{"compound": "orthorhombic O6Sb2Se", "space_group": "Ccce, #68", "method": "DFT-LDA", "calculated smallest direct gap [eV]": 1.615}
{"compound": "chalcopyrite As2SiZn", "space_group": "I-42d, #122", "system": "+3.6% uniaxial strain along [001]", "method": "PBEsol+D3", "calculated smallest direct gap [eV]": 1.082, "experimental value": "unstrained As2SiZn (chalcopyrite, I-42d): smallest direct gap = 2.13 eV (300 K, A transition, pseudodirect material)"}
{"compound": "monoclinic Fr3Lu2S6Y", "space_group": "C2/m, #12", "system": "at 2 GPa", "method": "HSE06 hybrid DFT", "calculated smallest direct gap [eV]": 3.333, "hole mass (harmonic mean over directions) [m_e]": 0.607}
{"compound": "monoclinic AsS", "space_group": "C2/c, #15", "system": "at 1.5 GPa", "method": "DSH", "calculated smallest direct gap [eV]": 2.529}
{"compound": "cubic BaHfO6Pb2", "space_group": "F-43m, #216", "method": "r2SCAN meta-GGA", "calculated smallest direct gap [eV]": 2.870}
{"compound": "trigonal Br4Cl2Sn3", "space_group": "P-3m1, #164", "method": "TASK", "calculated smallest direct gap [eV]": 3.354}
{"compound": "SnPtO4", "space_group": "P2/m", "method": "r2SCAN meta-GGA", "calculated smallest direct gap [eV]": 0.541}
{"compound": "AgCN", "space_group": "R3m", "system": "-1% biaxial strain in the (11-20) plane", "method": "TPSSh", "calculated smallest direct gap [eV]": 4.594}
{"compound": "orthorhombic In2MgO4", "space_group": "Cmce, #64", "method": "r2SCAN meta-GGA", "calculated smallest direct gap [eV]": 1.260}
{"compound": "Ca2ScSbO6", "space_group": "P4/mmm", "method": "HSE06 hybrid DFT", "calculated smallest direct gap [eV]": 3.254}
{"compound": "Ga2Al2NAs3", "space_group": "P3m1", "method": "HISS", "calculated smallest direct gap [eV]": 0.266}
{"compound": "monoclinic Pb6SSeTe4", "space_group": "Cm, #8", "method": "evGW0@PBEsol", "calculated smallest direct gap [eV]": 0.889}
{"compound": "tetragonal HfO10V2W", "space_group": "P4, #75", "system": "at 10 GPa", "method": "HSE06 hybrid DFT", "calculated smallest direct gap [eV]": 2.534, "median energy of the optical transitions [eV]": 7.834}
{"compound": "triclinic CdMgO5Zn3", "space_group": "P1, #1", "system": "-2.4% uniaxial strain along [010]", "method": "HSE06 hybrid DFT", "calculated smallest direct gap [eV]": 2.402, "energy relative to the unstrained cell [meV/atom]": 2.502, "uniaxial stress, positive in tension [GPa]": -2.416}
{"compound": "trigonal BeHg2Se2Te", "space_group": "P3m1, #156", "method": "HSE06 hybrid DFT", "calculated smallest direct gap [eV]": 0.603, "hole mass (harmonic mean over directions) [m_e]": 0.144}
{"compound": "rhombohedral CO2", "space_group": "R-3m, #166", "system": "at 1.5 GPa", "method": "HSE06+D3", "remark": "doubtful: two programs disagree under rVV10", "calculated smallest direct gap [eV]": 9.433}